Calculations on a neutral Rh self-interstitial (Rhᵢ) in half-Heusler HfRhAs (periodic cell with 24 atoms) with WC yield a net spin moment of the cell of 1.074 μB and a largest spin moment on one atom of 0.445 μB.

With LDA, we obtain for a neutral H interstitial (Hᵢ) in RbMgIrCl₆ [P312] (periodic cell with 27 atoms) a net spin moment of the cell of 1 μB and a largest spin moment on one atom of 0.453 μB.

Calculations on a neutral Mn-on-As antisite (site 2 of 2) in MnHfAs2O8 [I-4m2] (36-atom cell) with LDA+U (remark: not the ground state) yield a net spin moment of the cell of 17 μB and a largest spin moment on one atom of 4.635 μB.

With LDA, we obtain for Sn substituting for As in Tl3AsS3 [R3m] (under +1.6% of biaxial strain in the (0001) plane, 1 in 4) (remark: doubtful: the moment doesn't fit the electron count, so bands are partly filled on this k-mesh) a net spin moment of the cell of 0.876 μB and a largest spin moment on one atom of 0.124 μB.

Calculations on Se-site As (As_Se) in RbFeSe₂ [C2/c] (substituted fraction x = 1/16) with SCAN+rVV10 yield a net spin moment of the cell of 1 μB and a largest spin moment on one atom of 3.453 μB.

Calculations on a neutral vacant W site (Va_W) (next to 3 S and 3 Se) in W₂SSeTe₂ [P3m1] (periodic cell with 24 atoms) with rev-vdW-DF2 (remark: doubtful: the moment doesn't fit the electron count, so bands are partly filled on this k-mesh) yield a net spin moment of the cell of 0.527 μB and a largest spin moment on one atom of 0.052 μB.

With LDA, we obtain for a neutral vacant In site (Va_In) (site 2 of 3) in In₆AlSb₇ [Imm2] (periodic cell with 28 atoms) (remark: doubtful) a net spin moment of the cell of 0.000 μB and a largest spin moment on one atom of 0.000 μB.

With PBEsol, we obtain for La-site Hf (Hf_La) (19-fold site) in La₂Ti₂SiO₉ [C2/m] (substituted fraction x = 1/4) (remark: doubtful: the moment doesn't fit the electron count, so bands are partly filled on this k-mesh) a net spin moment of the cell of 0.500 μB and a largest spin moment on one atom of 0.267 μB.

Calculations on Sc substituting for W in CaWO4 [I41/a] (1 in 8) with r2SCAN+D3(BJ) yield a net spin moment of the cell of 3 μB and a largest spin moment on one atom of 0.608 μB.

With LDA, we obtain for Se-site Br (Br_Se) (site 3 of 7) in Ga₅Al₃TeSe₇ [P3m1] (substituted fraction x = 1/21) (remark: doubtful) a net spin moment of the cell of 0.238 μB and a largest spin moment on one atom of 0.049 μB.

With LDA, we obtain for a neutral vacant Hg site (Va_Hg) in Cd₂HgZnS₄ [I4̄] (periodic cell with 32 atoms) (remark: doubtful) a net spin moment of the cell of 0.238 μB and a largest spin moment on one atom of 0.021 μB.

Calculations on Be substituting for Co in hcp Co [P63/mmc] (1 in 36) with TM (remark: doubtful) yield a net spin moment of the cell of 56.59 μB.

Calculations on S-site Cl (Cl_S) (next to 3 Cu and 1 Si) in Cu₂SiS₃ [Cm] (substituted fraction x = 1/18) with r²SCAN yield a net spin moment of the cell of 1 μB and a largest spin moment on one atom of 0.205 μB.

With PBEsol, we obtain for In-site Cr (Cr_In) in chalcopyrite CuInTe₂ (substituted fraction x = 1/8) a net spin moment of the cell of 2.998 μB and a largest spin moment on one atom of 3.295 μB.

Calculations on Au substituting for V in scheelite-type YVO4 [I41/a] (1 in 4) with SCAN+rVV10 yield a net spin moment of the cell of 1.998 μB and a largest spin moment on one atom of 0.506 μB.

With HSE06, we obtain for Sn substituting for As (site 2 of 6) in In6GaPAs6 [Cm] (1 in 18) (remark: doubtful) a net spin moment of the cell of 0.000 μB and a largest spin moment on one atom of 0.000 μB.